* amorphous In-Zn oxide (In:Zn = 1:2), Zn atom (bonded to 4 O; 3.87 Å from the defect) at an O vacancy holding two H (charge +2; as one H on metal and a hydroxyl; the missing O was bonded to 1 In and 3 Zn; nearest metals Zn at 1.7 Å, In at 1.9 Å, Zn at 2.2 Å, Zn at 2.7 Å and In at 3.3 Å): HSE06 on r2SCAN geometries (remark: such values missed their lab check; a learned potential made the glass; the sign means little, as η is near 1) quadrupole coupling C_Q of ⁶⁷Zn -13.5 MHz